First-principles data

We ran r2SCAN+D3(BJ) on antimony at the selenium position (site 2 of 3) in monoclinic Nb2 Pd1 Se6 in C2/m, No. 12 (1 in every 30 substituted) and found that its D(E) averaged from about 0.4 eV below to about 0.4 eV above EF is 0.240 states/eV per atom.